First-principles data

orthorhombic TaNbP2 (Pmm2, orthorhombic); optB86b-vdW; N(E) within ~0.4 eV of E_F 0.226 states/eV per atom
L10 NiCu (P4/mmm); DFT (LDA); mean atomic volume 10.4 Å³ per atom